Simulation summary

compound & symmetry & system & theory & remark & result \\
\hline
zirconium at the Σ27 (115)[1$\bar{1}$0] symmetric tilt boundary in face-centered cubic copper & - & most open Cu substitutional site, solute coverage 1/1.00 nm⁻² & r2SCAN & this method missed its lab check & solute segregation energy, referenced to a substitutional site in bulk Cu (negative values favour segregation) -0.92 eV \\
wurtzite AlN & P63mc & Be on Al's site next to S on N's site, charge +1, spin 1/2, about Cs symmetry, nucleus: Al with 4 N at 1.87 to 1.90 Å, 1.9 Å from the atom with the most spin, mean of 2 alike & PBEsol on HSE06 geometries & the isotropic part lacks core polarization & a$_{iso}$(²⁷Al) -20.5 MHz; ²⁷Al anisotropic hyperfine constant b (A∥ = a + 2b) 0.86 MHz \\
OH-terminated m-ZrO$_2$($\bar{1}$11) (4.5 bridging OH nm⁻²) & - & surface Zr atom (bonded to 6 O and H; 1.3 Å below the adsorbate-free surface's top heavy atom) beside intact adsorbed SiH2I2, θ = 0.75 nm⁻² & r2SCAN on r2SCAN+rVV10 geometries & at best metastable, as a reacted form is lower; a bond of the surface opens & Q$_{Bader}$ of Zr (ground state) 2.63 e; Bader charge on Zr in the core-hole state, including the charge of the hole 2.62 e \\
Si(111) with each topmost Si atom capped by a single OH group & - & gain peak (mostly the antisymmetric Si-O stretch of O bonded to two Si) in the infrared difference spectrum (after less before, reacting groups only, field normal to the surface, 20 cm-1 line width) of the step O-H* + SiMe3(NMe2) → O-SiMe3* + HNMe2, cell area 1.2 nm² & r2SCAN+rVV10 & an idealized termination; the product may have lower forms & ν̃_harm 1089 1/cm \\
reaction SiH$_2$Cl$_2$* → SiH$_2$Cl* + Cl* on Ni/Si-terminated NiSi(111) precovered with 1.9 (Cp) per nm² & - & surface cell area 1.54 nm² & optB88-vdW//rev-vdW-DF2 & the same calculation in rev-vdW-DF2 missed its lab check on clean surfaces' barriers; an adsorbed state may be short-lived; getting through the layer probably has a higher barrier; only an estimate, as no saddle converged & E$_a$ from the adsorbed reactant 0.17 eV \\
α-cristobalite SiO$_2$(101) surface with 4.9 single silanol groups per nm² & - & band of the antisymmetric deformation of CH3 bonded to Si (6 modes per cell) at the reacting site before the step O-SiMe3* + BCl3 → O-BCl2* + SiMe3Cl (earlier: SiMe3(NMe2) binds at O-H and loses NMe2 as HNMe2), cell area 1.6 nm² & PBEsol & not checked against measurements; rough, from few k-points & in-plane infrared intensity I$_x$ + I$_y$ per cell 6.3 km/mol \\
In2O3 (Ia-3) with Ge on 1.56% of the In sites (4.8×10²⁰ cm⁻³) & - & periodic array of neutral dopants, site beside 6 O, at the undoped r2SCAN lattice, site symmetry -3, no spin-orbit coupling & LAK on r2SCAN geometries & not checked against measurements; another form is close in energy, and other methods may prefer it & impurity scattering potential for electrons (rms matrix element times cell volume) at q = 0.54 Å⁻¹ and 0.99 eV from the conduction band edge 41 eV Å³ \\
clean (111)A surface of GaAs with 2×2 reconstruction & - & reaction H2S(g) → SH* + H* (dissociative adsorption; SH goes to the Ga atom and H to the As atom) at two bonded surface atoms (bare Ga and bare As), 1.66 nm² surface cell & r2SCAN+rVV10 & this method missed its lab check on barriers & activation energy with respect to the adsorbed reactant 0.65 eV; relative energy of the transition state (zero = separated reactants) 0.20 eV; E$_a$,rev 0.88 eV \\